Computed values

Within r²SCAN+rVV10, Ba2HgBiP in P21/m is found to have an electrons per atom (filled shells, Bi 6p) of 4.6, a band centre from the valence band top (filled shells, Bi 6p) of -1.83 eV, an electrons per atom (filled shells, P 3p) of 4.8 and a band centre from the valence band top (filled shells, P 3p) of -1.75 eV.